Formula  Space group  System  Functional  Calculated energy band gap [eV]
In5P4Sb  No. 44  ε_biax = -3.6% in the (100) plane  HISS+SOC  1.41
Mg4Zn3O7  I4/mmm  -3% biaxial strain in the (001) plane  HSE06  3.55
SrCaRh4Sn4  Cmmm  +3% uniaxial strain along [001], other dimensions held  HSE12s  0.00
NbVO5  No. 40  +3.6% biaxial (001) strain at constant perpendicular cell length  PBEsol  1.94
AgLi2LaP2  No. 164  -  r²SCAN+SOC  0.68
Ag2CdSnSe4  No. 121  -  HSE06  0.74
1:2 ordered perovskite barium magnesium tantalate  -  -  GW (G0W0 from r²SCAN)  5.16
Y2La4Pd3Pt3  I4/mmm  on the lattice of Ca2La4Pd3Pt3  HSE06  0.00
Al2BP2As  No. 156  ε_biax = -1% in the (10-10) plane  GW (G0W0 from r²SCAN)  1.84
Mg2SnHg3Se3Te3  Cm  on the lattice of Mg2ZnHg3Se3Te3  PBEsol  0.74
Sr2PtH4  No. 139  ε_biax = -2% in the (001) plane  r2SCAN  1.16
Mg2HfO4  C2/m  -  GW (G0W0 from r²SCAN)  6.05